gas-phase reaction Ti(NMe2)3(OtBu) → Ti(NMe2)3 + OtBu / ωB97M-V//PBE0-D3(BJ) (remark: not checked against measurements; unsure, as CCSD(T) disagrees) / BDE_298 435.1 kJ/mol / G(products) − G(reactants) at 298 K and 1 bar 383 kJ/mol / G(products) − G(reactants) at 500 K and 1 bar 344 kJ/mol / G(products) − G(reactants) at 700 K and 1 bar 305 kJ/mol